DFT results

MoIrAl2 intermetallic in P4/nmm
functional: DFT-PBE
formation enthalpy: -0.55 eV/atom

Cs5Cd2Tl11 intermetallic in Cm
functional: r²SCAN+rVV10
ρ: 7.61 g/cm^3
formation energy with respect to competing phases: 26 meV atom⁻¹
cohesive energy per atom: 1.96 eV/atom
total density of states (TDOS) at E_F: 0.28 per eV per atom

Nb2ReAu2 in I4/mmm
functional: DFT (r2SCAN)
formation enthalpy: -0.16 eV/atom

Li2ZrBr6 (lithium zirconium bromide) in P-31c
functional: DFT (r2SCAN)
ρ: 3.98 g/cm^3
formation energy with respect to competing phases: 28 meV atom⁻¹
cohesive energy per atom: 3.53 eV/atom

SrLu2TiO6 (strontium lutetium titanium oxide) in P21
functional: DFT (r2SCAN)
ρ: 7.70 g/cm^3
formation energy with respect to competing phases: 82 meV atom⁻¹
cohesive energy per atom: 6.79 eV/atom

ILi2NiO6 in P1
functional: r²SCAN+U
remark: the magnetic order is undecided
maximum on-site magnetic moment: 0.99 Bohr magnetons
J_s: 0.11 T
energy gain of the FM state over the most stable alternative spin configuration: 0.0 meV per magnetic atom

Ag3O4Sb in P2/c
functional: hybrid DFT (HSE06)
calculated minimum direct energy gap: 1.28 eV
ρ: 7.52 g/cm^3
formation energy with respect to competing phases: 27 meV atom⁻¹

GeTe4Zr in Cmc21
functional: r²SCAN+D4
formation enthalpy: -0.60 eV/atom